Fe$_{3}$Ag$_{3}$Zn$_{2}$ (P4/mmm) by r2SCAN (remark: the magnetic order is undecided) → maximum atomic magnetic moment μ$_{max}$ 2.85 μB, saturation magnetic polarisation J$_{s}$ 0.00 T, absolute DOS spin polarization at E$_{F}$ 0.00 %, energy change from FM to the most stable non-FM ordering -3 meV per magnetic atom